Calculated properties

Formula; Space group; Theory; Remark; Birefringence (extraordinary less ordinary index)
SrSb2SnO6; R3; GGA-PBEsol; doubtful; -0.073
LuAlWO6; P312; GGA-PBEsol; -; -0.096